Simulation summary

Crystal, Case, Functional, Remark, Result
interstitial molecular O₂ in amorphous In-Ga-Zn-O with In:Ga:Zn of 2:3:1, "charge -1, as a superoxide ion, with O bonded to no metal, and O bonded to Ga at 2.11 Å, In at 2.43 Å", r2SCAN, a learned potential made the glass, "bond distance R_O–O 1.321 angstrom; maximum harmonic wavenumber ν̃_max of the defect atoms, host held fixed 1185 cm-1; average net Bader charge on that O -0.41 e"
amorphous form of InGaZnO₄, "In atom (bonded to 5 O and 1 H; to 6 O without the defect; 2.06 Å from the defect) (the higher in coupling of 2 such) at an O vacancy holding two H (charge 0; as two H on metals; the missing O was bonded to 3 In and 1 Ga; nearest metals Ga at 1.7 Å, In at 2.1 Å, In at 2.3 Å, In at 2.6 Å and Zn at 3.4 Å)", r2SCAN, "such values missed their lab check, which had only other elements; a learned potential made the glass; the sign means little, as η is near 1", ¹¹⁵In quadrupole coupling C_Q (eQV_zz/h) 109 MHz; asymmetry parameter η of the electric field gradient tensor 0.95
a single Ru adatom on one layer of pseudomorphic Zn on Cu(111), -, transition-state theory on PBEsol with r²SCAN+rVV10's prefactor, "not checked against measurements; the adatom is metastable, as it's lower once it enters or rearranges the surface; functionals disagree on its spin; the added element's arrangement is assumed", hop frequency per pathway in the easiest direction at 25 °C 2.6e+06 s⁻¹; hop frequency per pathway in the easiest direction at 100 °C 4.4e+07 s⁻¹; hop frequency per pathway in the easiest direction at 250 °C 1.1e+09 s⁻¹; hop frequency per pathway in the easiest direction at 400 °C 6.5e+09 s⁻¹
monoclinic P21/c Hf₀.₅Zr₀.₅O₂ co-doped with Al (6.25%) and Ta (6.25%) on the cation sublattice, "0 GPa, Hf₁₄Zr₁₄Al₂Ta₂O₆₄ quasirandom supercell, single configuration", PBEsol, not checked against measurements, mean high-frequency relative permittivity 5.11
"stack of α-In2Se3 (fourfold side up), α-In2Se3 (fourfold side down) and α-In2Se3 (fourfold side down) (bottom to top) in AcBbA BaAcB AbBcA stacking", "stacking written from the bottom layer up, anion sites capitalized", rev-vdW-DF2, "not checked against measurements; rough, as the gap is nearly or fully closed", "ΔV (electrostatic potential averaged over atomic sites, layer 2 − layer 1, counted from the bottom) 166.1 mV; ΔV (electrostatic potential averaged over atomic sites, layer 3 − layer 2, counted from the bottom) -764.7 mV"
NiO(CH₂CHCH₂) adsorbate on Ni(111), -, rev-vdW-DF2, -, "shortest Ni-Ni bond length at the adsorbate/surface interface 2.36 angstrom; d_min(C–Ni), adsorbate C to surface Ni 2.09 angstrom; d_min(H–Ni), adsorbate H to surface Ni 1.81 angstrom; d_min(O–Ni), adsorbate O to surface Ni 1.89 angstrom; C-H bond length of the adsorbed species 1.14 angstrom; longest Ni-C bond length in the adsorbate 2.08 angstrom"
splitting of adsorbed SiBr₂I into adsorbed SiBrI and one bromine adatom on the silicon-terminated (210) face of HfSi (axis lengths b < c < a), -, rev-vdW-DF2, this method missed its lab check, E_a from the adsorbed reactant 0.07 eV
elementary step AlH(CH₃)₂Br* + * → Al(CH₃)₂Br* + H* on Al₃Ti(110) with Al termination, -, optB88-vdW//rev-vdW-DF2, this method puts whole depositions too far uphill; an adsorbate has partly split, "reaction energy relative to isolated adsorbed species, without coadsorbate interactions 0.12 eV"
gaseous TaF3(NH2)⁺, "singlet, cation of: amidotrifluorotantalum", ωB97X-D3(BJ), -, energy of zero-point vibrations 0.869 eV; lowest harmonic vibrational frequency 36 cm-1; highest harmonic frequency 3581 cm-1
W(OH)Cl₄* + H* → WCl₄* + H₂O* on W(110), -, harmonic transition-state theory on r²SCAN+rVV10//rev-vdW-DF2, "the same calculation in rev-vdW-DF2 missed its lab check on barriers; only an estimate, as no saddle converged", "log10 of the forward rate constant in s⁻¹ at 200 °C, per site at unit coverages -0.7; log10 of the forward rate constant in s⁻¹ at 300 °C, per site at unit coverages 2.0; log10 of the forward rate constant in s⁻¹ at 400 °C, per site at unit coverages 3.9; log10 of the reverse rate constant in s⁻¹ at 300 °C, per site at unit coverages 9.0"
reaction AlH(dmap)* → Al(dmap)* + H* on Al/Ni-terminated NiAl(110), dmap: 1-dimethylamino-2-propoxide, r²SCAN+rVV10//rev-vdW-DF2, this method puts whole depositions too far uphill, "reaction energy relative to isolated adsorbed species, without coadsorbate interactions -0.15 eV"
"silanol-terminated SiO₂ (α-cristobalite, (101) face) with 4.9 single ≡Si–OH sites per nm²", "O atom (in a molecule with no bond to the surface; bonded to H and O; accepting an H bond from O) of intact adsorbed H2O2, at a coverage of 0.61/nm²", r²SCAN ΔSCF on r²SCAN+rVV10 geometries, "its lab check passed, but had no case like this; less sure, as electrons probably drifted into a level that the hole pulls down", "O 1s XPS peak position on a binding-energy scale zeroed at the adsorbate-free surface's vacuum level and calibrated with one measured line 540.87 eV; ΔE_B(O 1s) relative to the substrate line 2.90 eV; O 1s XPS shift due to final-state effects, measured from the substrate's own peak 0.54 eV"